We ran HSE06 on arsenic-site antimony (Sb_As) (next to 4 Al) in Al2BP2As [#156] (1 in every 8 substituted) and found that its calculated widest DOS gap near the Fermi level EF is 0.761 eV and its calculated HOMO-LUMO energy gap ΔEHL is 0.761 eV.